Calculated properties

cubic BaZrO3 (space group Pm-3m), P substituting for O, 8.33% P
functional: GGA-PBEsol
average distance from the dopant site to its 2 nearest neighbors: 2.502 Å
relative change in volume per atom: 8.076 %

ThIn2PbTe4 (space group P2/m), I substituting for Te (next to 3 In, 2 Pb and 1 Th), 1 in 16
functional: GGA-PBEsol
remark: doubtful
substitution energy E_sub: 0.0 eV